Compound & Symmetry & System & Method & Remark & Result & expt. \\
\hline
orthorhombic Au$_{3}$Na$_{2}$ & No. 71 & - & DFT (LDA) & doubtful: it includes the strain energy of another functional's geometry & E$_{f}$ -0.20 eV/atom & - \\
trigonal Se & P3221 & neutral N interstitial, 27-atom cell & DFT (LDA) & - & computed energy separation between the highest filled and lowest empty states 0.000 eV & - \\
triclinic W$_{3}$HfO$_{8}$ & No. 1 & - & SevenNet-0 (machine-learned potential) & doubtful: it relaxed to a cell whose proportions differ from the given one's by over 8% & Debye temperature Θ$_{D}$ from the average sound velocity 316.9 K & - \\
Hf2P3I3 & Pm & sheet, 3 layers & DFT-PBE & doubtful: differences from other cells or methods may come from unequal k-meshes, smearings or other settings & mean density of states in a window of roughly ±0.2 eV centred on E$_{F}$ 0.211 states/eV per atom & - \\
alpha-V2O5 & Pmmn & sheet, 2 layers & PBE+D3(BJ) & - & computed electronic band gap 1.96 eV & bulk V2O5 (Pmmn): band gap = 2.3 eV \\
orthorhombic AlIn$_{2}$Sb$_{2}$As(100) surface & No. 44 & slab thickness = 8.8 Å & DFT-PBEsol & - & computed smallest valence-to-conduction band gap at the same k-point 0.932 eV & - \\
monoclinic InScN$_{2}$ & No. 10 & - & TPSS & - & hole conductivity effective mass (directional harmonic mean) 0.606 m0 & - \\
Ga3P3H2 & R3m & sheet, 1 layer & DFT (LDA) & doubtful: it includes the strain energy of another functional's geometry & E$_{f}$ -0.22 eV/atom & - \\
IrPtSi2 & Pmn21 & (100) surface, 5.3 Å film & DFT (LDA) & - & mean density of states in a window of roughly ±0.4 eV centred on E$_{F}$ 0.423 states/eV per atom & - \\
GeSe2 & - & neutral Se-on-Ge antisite in a sheet, 36-atom cell, Ge-rich & SevenNet-l3i5 (machine-learned potential) & - & E$_{form}$ 1.57 eV & - \\
orthorhombic BaI2 & Pnma & (010) surface, 10.9 Å film & HSE06@PBE & - & ionization potential (IP) 7.32 eV & - \\
argutite (GeO$_{2}$) & - & (101)-oriented surface, slab thickness = 4.8 Å & PET-OMAD-S (machine-learned potential) & - & surface energy γ 1.06 J m-2 & - \\
monoclinic PbSn$_{3}$Pd$_{8}$Ge$_{4}$ & No. 8 & - & PET-OMAD-S (machine-learned potential) & - & E$_{f}$ -0.50 eV/atom & - \\
TaZrHfSe$_{6}$ & - & Bi substitutional on Se (Bi$_\text{Se}$) (next to 2 Ta and 1 Zr) in a sheet, on 1 of 18 sublattice sites & MACE-MPA-0 (machine-learned potential) & - & ΔE$_{sub}$ 2.01 eV & - \\
rhombohedral Sr$_{4}$SSe$_{3}$(10$\bar{1}$0) surface & No. 166 & slab thickness = 5.0 Å & DFT-PBEsol & - & electron affinity 3.44 eV & - \\
rhombohedral AlScN$_{2}$(10$\bar{1}$0) surface & No. 166 & slab thickness = 4.4 Å & PET-OMat-S (machine-learned potential) & - & surface energy γ 2.48 J m-2 & - \\
monoclinic GeSi$_{9}$ & No. 8 & neutral Ge self-interstitial (Ge$_\text{i}$), Ge-rich environment, 30 atoms per supercell & revTPSS & doubtful: it includes the strain energy of another functional's geometry & E$_{form}$ 3.43 eV & - \\
Sn4TeS3 & Pm-3m & - & DFT-PBE & - & computed electronic band gap 0.00 eV & - \\
tetragonal Zr$_{5}$CN$_{4}$ & No. 139 & - & SevenNet-l3i5 (machine-learned potential) & - & shear modulus (VRH average) 126.1 GPa; E$_{Hill}$ 322.4 GPa; single-crystal elastic constant C11 404.9 GPa; single-crystal elastic constant C12 195.9 GPa; single-crystal elastic constant C13 132.1 GPa; single-crystal elastic constant C33 452.4 GPa & - \\
zinc-blende GaP(110) surface & - & slab thickness = 5.8 Å & DFT-PBE & - & mean nearest-neighbour (NN) spacing 2.361 angstrom; extent of the slab's atomic coordinates along the surface normal 4.311 angstrom; shortest interatomic distance 2.344 angstrom & - \\
BaAu2PbO4 & C2/m & - & MACE-MPA-0 (machine-learned potential) & - & average volume per atom 20.1 Å³/atom & - \\
orthorhombic GaInN$_{2}$(010) surface & No. 26 & slab thickness = 11.7 Å & PBE0@PBE & - & ionization potential (IP) 6.23 eV & - \\
L10 PdNi & P4/mmm & (110) surface, 3.8 Å film & DFT-r2SCAN & - & work function φ 4.97 eV & - \\
orthorhombic Zn$_{2}$Hg$_{2}$CdTe$_{5}$ & No. 44 & - & DFT-r2SCAN & - & average volume per atom 32.5 Å³/atom & - \\
InGaS3 & R3c & (11-20) surface, 9.5 Å film & DFT-PBEsol & - & electron affinity 5.44 eV & - \\
Ga3Se2S & Cm & - & DFT-PBE & doubtful: it includes the strain energy of another functional's geometry & E$_{f}$ -0.59 eV/atom & - \\
cubic RuNi$_{3}$Si$_{8}$ & No. 221 & - & DFT (LDA) & - & mean density of states in a window of roughly ±0.4 eV centred on E$_{F}$ 0.249 states/eV per atom & - \\
orthorhombic NiCoB(010) surface & No. 46 & slab thickness = 4.9 Å & DFT-r2SCAN & - & mean density of states in a window of roughly ±0.2 eV centred on E$_{F}$ 0.657 states/eV per atom; spin polarisation of the electronic states near the Fermi level -30.56 %; highest spin moment of any atom 1.628 μB & - \\
tetragonal Pd$_{2}$SrAs$_{2}$(100) surface & No. 139 & slab thickness = 8.7 Å & DFT-PBEsol & - & work function φ 3.97 eV & - \\
rhombohedral Al$_{5}$GaN$_{6}$ & No. 146 & Mg substitutional on Al (Mg$_\text{Al}$) (site 3 of 3), on 1 of 20 sublattice sites & DFT-PBEsol & doubtful: it includes the strain energy of another functional's geometry & ΔE$_{sub}$ 3.42 eV & - \\
rhombohedral GaAgNBr(11$\bar{2}$0) surface & No. 160 & slab thickness = 8.3 Å & DFT-PBEsol & - & mean nearest-neighbour (NN) spacing 2.082 angstrom; extent of the slab's atomic coordinates along the surface normal 9.963 angstrom; shortest interatomic distance 1.854 angstrom & - \\
ScGeBiTe4 & - & neutral Ge-on-Te antisite (next to 3 Bi and 3 Ge) in a sheet, 28-atom cell & DFT (LDA) & - & computed largest energy gap near the Fermi level 0.787 eV; computed energy separation between the highest filled and lowest empty states 0.000 eV & - \\